Simulation summary

transition-state theory on rev-vdW-DF2//r2SCAN+rVV10 gives the reaction Ru(acac)2(CO)2 → Ru(acac)2(CO)* + CO (Ru(acac)2(CO)2 = bis(acetylacetonato)dicarbonylruthenium) at a full inhibitor layer of bis(dimethylamino)dimethylsilane (bound by SiMe2(NMe2)2 + H* → SiC4H12N* + C2H7N; 2.1 per nm²), less one molecule per cell, on OH-terminated amorphous SiO$_{2}$ (4.1 OH nm⁻²) (1.45 nm² supercell, gas pressure 10 Pa) (remark: not checked against measurements; an unconfirmed saddle; one patch of a glass that a learned potential made; the reference layer relaxed to a lower form; the slab has a lower form; with estimated vibrations) a base-10 logarithm of the per-site net rate in s⁻¹ at 150 °C, assuming no competing reactions of -23.4, a base-10 logarithm of the per-site net rate in s⁻¹ at 250 °C, assuming no competing reactions of -19.6 and a base-10 logarithm of the per-site net rate in s⁻¹ at 350 °C, assuming no competing reactions of -17.1.
transition-state theory on r2SCAN+rVV10 predicts that the reaction HfCl4 → HfCl3* + Cl* at a full inhibitor layer of trimethoxy(phenyl)silane (bound by SiPh(OMe)3 → SiC9H13O3* + ½ H2; 1.3 per nm²), less one molecule per cell, on clean W(110) (1.48 nm² supercell, gas pressure 10 Pa) (remark: not checked against measurements; the product can fall back, so it assumes a further step that takes 1 s; with estimated vibrations) has a base-10 logarithm of the per-site net rate in s⁻¹ at 150 °C, assuming no competing reactions of 0.8, a base-10 logarithm of the per-site net rate in s⁻¹ at 250 °C, assuming no competing reactions of 0.7 and a base-10 logarithm of the per-site net rate in s⁻¹ at 350 °C, assuming no competing reactions of 0.7.
transition-state theory on optB88-vdW//r2SCAN+rVV10 predicts that the reaction MoO2Cl2 → MoO2Cl* + Cl* at a full inhibitor layer of 3-hexyne (bound by hexyne → C6H9* + ½ H2; 3.3 per nm²) on bare Mo(110) (1.54 nm² cell, gas at 10 Pa) (remark: not checked against measurements; from a constrained structure, not a true saddle; the adsorbed precursor is ionized, so this holds only at about one per cell; the top may be a constrained point on the way into the layer; with estimated vibrations) has a base-10 logarithm of the per-site net rate in s⁻¹ at 250 °C, assuming no competing reactions of -1.1, a base-10 logarithm of the per-site net rate in s⁻¹ at 400 °C, assuming no competing reactions of -1.0 and a base-10 logarithm of the per-site net rate in s⁻¹ at 550 °C, assuming no competing reactions of -1.1.
transition-state theory on rev-vdW-DF2//r2SCAN+rVV10 predicts that the reaction C3H9Si* + H2 → C3H10Si + H* at a full inhibitor layer of chlorotrimethylsilane (bound by SiMe3Cl → SiC3H9* + Cl*; 2.2 per nm²) on bare TiN(100) surface (1.78 nm² supercell, gas pressure 10 Pa) (remark: r2SCAN+rVV10 missed its lab check on layers' densities and losses; the loss may only thin the layer) has a base-10 logarithm of the per-site net rate in s⁻¹ at 150 °C, assuming no competing reactions of -5.7, a base-10 logarithm of the per-site net rate in s⁻¹ at 250 °C, assuming no competing reactions of -4.1, a base-10 logarithm of the per-site net rate in s⁻¹ at 350 °C, assuming no competing reactions of -3.0 and a base-10 logarithm of the per-site net rate in s⁻¹ at 450 °C, assuming no competing reactions of -2.2.
transition-state theory on r2SCAN+rVV10 gives the reaction Mo(CO)6 → Mo(CO)5* + CO at a full inhibitor layer of benzenethiol (bound by PhSH + OH* → C6H5S* + H2O; 2.7 per nm²) on OH-terminated amorphous Al$_{2}$O$_{3}$ (7.2 OH nm⁻²) (1.11 nm² supercell, gas pressure 10 Pa) (remark: not checked against measurements; an unconfirmed saddle; one patch of a glass that a learned potential made; the slab has a lower form; with estimated vibrations) a base-10 logarithm of the per-site net rate in s⁻¹ at 150 °C, assuming no competing reactions of -22.1, a base-10 logarithm of the per-site net rate in s⁻¹ at 250 °C, assuming no competing reactions of -17.9 and a base-10 logarithm of the per-site net rate in s⁻¹ at 350 °C, assuming no competing reactions of -15.1.
transition-state theory on HSE06-D3(BJ)//r2SCAN+rVV10 predicts that the reaction O-[C3H9Si]* + Ru(EtCp)2 → O-Ru(EtCp)* + [C3H9Si]EtCp (Ru(EtCp)2 = bis(ethylcyclopentadienyl)ruthenium) at a full inhibitor layer of (dimethylamino)trimethylsilane (bound by SiMe3(NMe2) + H* → SiC3H9* + C2H7N; 2.5 per nm²), less one molecule per cell, on OH-terminated amorphous HfO$_{2}$ (6.7 OH nm⁻²) (1.19 nm² supercell, gas pressure 10 Pa) (remark: not checked against measurements; a higher saddle may lie on the way; an unconfirmed saddle; one patch of a glass that a learned potential made; with estimated vibrations) has a base-10 logarithm of the per-site net rate in s⁻¹ at 150 °C, assuming no competing reactions of -44.9, a base-10 logarithm of the per-site net rate in s⁻¹ at 250 °C, assuming no competing reactions of -36.6 and a base-10 logarithm of the per-site net rate in s⁻¹ at 350 °C, assuming no competing reactions of -31.0.
transition-state theory on rev-vdW-DF2//r2SCAN+rVV10 predicts that the reaction O-H* + MoCl5 → O-MoCl4* + HCl at a full inhibitor layer of acetylacetone (enol) (bound by Hacac + OH* → C5H7O2* + H2O; 3.1 per nm²) on amorphous Ta2O5 with 4.7 OH per nm² (1.27 nm² cell, gas at 10 Pa) (remark: not checked against measurements; one patch of a glass that a learned potential made; the slab has a lower form; with estimated vibrations) has a base-10 logarithm of the per-site net rate in s⁻¹ at 250 °C, assuming no competing reactions of -4.5, a base-10 logarithm of the per-site net rate in s⁻¹ at 400 °C, assuming no competing reactions of -3.6 and a base-10 logarithm of the per-site net rate in s⁻¹ at 550 °C, assuming no competing reactions of -3.0.
transition-state theory on optB88-vdW//r2SCAN+rVV10 gives the reaction O-H* + HfCl4 → O-HfCl3* + HCl at a full inhibitor layer of acetic acid (bound by AcOH + OH* → C2H3O2* + H2O; 3.8 per nm²), less one molecule per cell, on disordered RuO$_{2}$/Ru(0001) with 3.8 OH nm⁻², a stand-in for ruthenium's native oxide (1.57 nm² supercell, gas pressure 10 Pa) (remark: not checked against measurements; from a constrained structure, not a true saddle; its electronic state is in doubt; one patch of a glass that a learned potential made; other bonds change too; the reference layer relaxed to a lower form; the true top may be higher; with estimated vibrations) a base-10 logarithm of the per-site net rate in s⁻¹ at 150 °C, assuming no competing reactions of 4.2, a base-10 logarithm of the per-site net rate in s⁻¹ at 250 °C, assuming no competing reactions of 4.1 and a base-10 logarithm of the per-site net rate in s⁻¹ at 350 °C, assuming no competing reactions of 4.1.
transition-state theory on rev-vdW-DF2//r2SCAN+rVV10 gives the reaction O-H* + MoO2Br2 → O-MoO2Br* + HBr on amorphous MoO$_{3}$, OH coverage 4.1 nm⁻² (native MoOx model) (1.46 nm² supercell, gas pressure 10 Pa) (remark: this method missed its lab check on sticking probabilities; an upper limit; from a constrained structure, not a true saddle; one patch of a glass that a learned potential made; with estimated vibrations) a base-10 logarithm of the per-site net rate in s⁻¹ at 150 °C, assuming no competing reactions of -3.8, a base-10 logarithm of the per-site net rate in s⁻¹ at 250 °C, assuming no competing reactions of -3.3, a base-10 logarithm of the per-site net rate in s⁻¹ at 350 °C, assuming no competing reactions of -2.9 and a base-10 logarithm of the per-site net rate in s⁻¹ at 450 °C, assuming no competing reactions of -2.6.
transition-state theory on rev-vdW-DF2//r2SCAN+rVV10 predicts that the reaction [C5H7O2]* + Mo(C6H6)2 → [C5H7O2]Mo(C6H6)* + C6H6 at a full inhibitor layer of acetylacetone (enol) (bound by Hacac + NH2* → C5H7O2* + NH3; 3.4 per nm²), less one molecule per cell, on amorphous Si$_{3}$N$_{4}$, surface groups: 4.3 NH$_{2}$/nm² + 4.3 NH/nm² (1.16 nm² supercell, gas pressure 10 Pa) (remark: not checked against measurements; a structure isn't fully relaxed; from a constrained structure, not a true saddle; its edge-sharing tetrahedra may be unusually reactive; one patch of a glass that a learned potential made; the slab has a lower form; with estimated vibrations) has a base-10 logarithm of the per-site net rate in s⁻¹ at 150 °C, assuming no competing reactions of -8.8, a base-10 logarithm of the per-site net rate in s⁻¹ at 250 °C, assuming no competing reactions of -7.1 and a base-10 logarithm of the per-site net rate in s⁻¹ at 350 °C, assuming no competing reactions of -6.0.
transition-state theory on rev-vdW-DF2//r2SCAN+rVV10 gives the reaction O-H* + Ru(tmm)(CO)3 → O-Ru(CO)3(tmm·H)* (Ru(tmm)(CO)3 = tricarbonyl(trimethylenemethane)ruthenium) on amorphous Si2N2O with 1.7 NH2, 3.4 OH and 3.4 NH per nm² (1.18 nm² cell, gas at 10 Pa) (remark: this method missed its lab check on sticking probabilities; its edge-sharing tetrahedra may be unusually reactive; one patch of a glass that a learned potential made; the product can fall back, so it assumes a further step that takes 1 s; the slab has a lower form) a base-10 logarithm of the per-site net rate in s⁻¹ at 150 °C, assuming no competing reactions of -10.8, a base-10 logarithm of the per-site net rate in s⁻¹ at 250 °C, assuming no competing reactions of -11.4, a base-10 logarithm of the per-site net rate in s⁻¹ at 350 °C, assuming no competing reactions of -11.8 and a base-10 logarithm of the per-site net rate in s⁻¹ at 450 °C, assuming no competing reactions of -12.1.
transition-state theory on r2SCAN+rVV10 predicts that the reaction HfI4 → HfI3* + I* at a full inhibitor layer of butanethiol (bound by BuSH → C4H9S* + ½ H2; 5.7 per nm²), less one molecule per cell, on clean Ru(0001) (1.57 nm² supercell, gas pressure 10 Pa) (remark: not checked against measurements; from a constrained structure, not a true saddle; the final products' energy is unknown; the top may be a constrained point on the way into the layer; with estimated vibrations) has a base-10 logarithm of the per-site net rate in s⁻¹ at 150 °C, assuming no competing reactions of -25.3, a base-10 logarithm of the per-site net rate in s⁻¹ at 250 °C, assuming no competing reactions of -20.7 and a base-10 logarithm of the per-site net rate in s⁻¹ at 350 °C, assuming no competing reactions of -17.6.